Simulation summary

crystal, system, method, remark, O 1s BE shift (initial state only) vs. mean O BE of the defect-free film [eV], initial-state ΔBE(O 1s) vs. the same atom without the defect [eV]
amorphous Ga-Zn oxide (Ga:Zn = 2:1), "O atom (bonded to 2 Ga and 1 Zn; 2.38 Å from the defect) at interstitial H (charge -1; as a hydroxyl; nearest metals Ga at 2.4 Å, Ga at 2.6 Å, Ga at 2.8 Å, Ga at 2.9 Å and Ga at 3.1 Å)", r2SCAN meta-GGA, "not checked against measurements; a learned potential made the glass; metals trap two of the electrons; without the cell's charged background, about 0.2 eV higher per unit of positive charge; with the core hole its sign may differ", -0.24, 0.03